Crystal; Case; Method; Remark; Result
Ag diffusion along the (11-22)[1-100] symmetric tilt grain boundary in hcp Ru; -; PBEsol; the same calculation in r2SCAN missed its lab check; "Q ∥ [11̄00] (incl. any defect formation) 4.31 eV; Q ∥ [112̄3̄] (incl. any defect formation) 3.74 eV; change in diffusion activation energy from bulk to boundary (direction of lowest activation energy) -1.37 eV; ΔQ + E_seg for the direction of lowest activation energy, with ΔQ = Qgb − Q_bulk -1.83 eV"
Al(CH₃)₂* + ZrF₄* → Al(CH₃)₂F* + ZrF₃* on the Al-terminated D023 ZrAl₃(110) surface; -; harmonic transition-state theory on RPBE//rev-vdW-DF2; the saddle has no imaginary mode on a rigid slab; "log10(kf/s⁻¹) at 200 °C, per site at unit coverages 6.6; log10(kf/s⁻¹) at 300 °C, per site at unit coverages 7.7; log10(kf/s⁻¹) at 400 °C, per site at unit coverages 8.5; log10(k_rev/s⁻¹) at 300 °C, per site at unit coverages 10.2"
α-cristobalite SiO2(101) with 4.9 single silanols per nm²; "reaction Al-O-H* + Zr(NMe2)4 → Al-O-Zr(NMe2)3* + HNMe2 (next cycle's ligand exchange; following O-H* + AlMe3 → O-AlMe2* + CH4 and then O-AlMe2* + H2O → O-AlMe(OH)* + CH4 and then O-AlMe(OH)* + H2O → O-Al(OH)2* + CH4; the grafted Al is bonded to one O and one OH of the surface), 1.63 nm² cell"; r2SCAN+rVV10; "other bonds change too; the starting surface has a lower form"; d(Zr–O) of the new bond in the product 1.93 Å
Si-Si cleavage reaction between F⁻(aq) and the Si(SiH₃)(OH)₂-SiH₃ cluster model of silicon; A-type (associative) path, +1 explicit H2O, 1 M etchant; PBE0-D3(BJ)/SMD//B3LYP-D4; "this method missed its lab check; with so few waters the separated reactants lie too high, so the etchant seems too reactive"; free energy of the product complex with respect to the isolated reactants at 25 °C -96.9 kJ mol⁻¹
amorphous InZnO_x (In/Zn = 1/2); "In atom (bonded to 5 O and 1 H; to 6 O without the defect; 2.06 Å from the defect) at an O vacancy holding one H (charge -1; as H on metal; the missing O was bonded to 2 In and 2 Zn; nearest metals Zn at 1.9 Å, In at 2.1 Å, Zn at 2.4 Å, In at 2.5 Å and Zn at 2.9 Å)"; HSE06 on r2SCAN geometries; "such values missed their lab check, which had only other elements; a learned potential made the glass; it may ionize in a larger cell; metals trap two of the electrons, and in HSE06 such forms are almost never as stable as charge +1; includes a lasting rearrangement of the glass; the sign means little, as η is near 1"; C_Q (e²qQ/h) of ¹¹⁵In 162 MHz
amorphous InGaO_x (In/Ga = 1/5); "O atom (bonded to 1 In and 2 Ga; 3.59 Å from the defect) at interstitial H (charge -1; as a hydroxyl; nearest metals Ga at 2.3 Å, Ga at 2.8 Å, Ga at 2.8 Å, Ga at 2.8 Å and Ga at 3.2 Å)"; LAK on r2SCAN geometries; "such values missed their lab check; a learned potential made the glass; the structure isn't a minimum in HSE06; metals trap two of the electrons, and in HSE06 such forms are almost never as stable as charge +1"; C_Q (e²qQ/h) of ¹⁷O 5.06 MHz
additional S atom in a-Ta₂N; in one cell, at the highest saddle of the easiest endless path, with nearby atoms Ta 2.35, Ta 2.40, Ta 2.41, Ta 2.44, Ta 2.60, N 2.68, Ta 2.68 Å away, without zero-point energy; RPBE on rescaled r2SCAN geometries; "not checked against measurements; an unconverged hop may be higher; for H in metallic glasses such barriers are mostly above the measured ones; a learned potential made the glass"; activation energy of permeability (per atom, from triplet-state S₂ gas) 1.06 eV
initially clean Pd(111) after adsorption of 22.9 O atoms per nm²; removal of one surface atom as PdO(g), periodic surface cell, 0.79 nm² in area; r2SCAN+rVV10; "not checked against measurements; a rebuilt layer, which a real surface needn't reach; an upper bound; its electronic state is in doubt; r2SCAN+rVV10's magnetism here may be an artefact"; energy of removal at the most favourable site found, using surface ligands where any are needed 5.84 eV
dmbd adsorbed on Al/Ru-terminated RuAl(110); dmbd: 2,3-dimethylbutadiene; detailed balance with unit sticking on optB88-vdW//rev-vdW-DF2; the same calculation in rev-vdW-DF2 missed its lab check on binding energies; "lg(k_des/s⁻¹) at T = 200 °C -4.3; lg(k_des/s⁻¹) at T = 300 °C -0.3; lg(k_des/s⁻¹) at T = 400 °C 2.4"
Si₄O₅N₂/Si(001) interface with a nearby oxygen vacancy; within a-Si₄O₅N₂, 4.8 Å beyond interface 2, first shell of 2 Si; HSE06; "one site in one model; one charge is only metastable; the carrier is trapped on other atoms nearby; its rebonding leaves an atom further out short of a bond; this method missed its lab check"; "(+1/0) charge transition level above the Si VBM -0.72 eV; energy from the +1/0 defect level up to the conduction band minimum of silicon 1.85 eV; (+1/0) charge transition level above the VBM of amorphous Si₄O₅N₂ 1.64 eV; depth of the (+1/0) defect level below the conduction band edge of amorphous Si₄O₅N₂ 4.36 eV"
zircon-type ZrSiO₄; La-H pair (La_Zr–Hᵢ), most stable configuration of each charge state; DD-r2SCAN; not checked against measurements; "E(0/2+) - E_VBM 0.78 eV; pressure coefficient of ε(+2/0) − EV -3 meV/GPa; pressure coefficient of the energy separation from the (+2/0) level up to the CBM 30 meV/GPa"
single Zr adatom at a close-packed step of Ta(110); -; transition-state theory on PBEsol; the same calculation in r2SCAN+rVV10 missed its lab check on barriers; "k_terrace per path for hopping (T = 25 °C) 9.9e+07 s⁻¹; k_terrace per path for hopping (T = 100 °C) 7e+08 s⁻¹; k_terrace per path for hopping (T = 250 °C) 6.5e+09 s⁻¹; k_terrace per path for hopping (T = 400 °C) 2.2e+10 s⁻¹"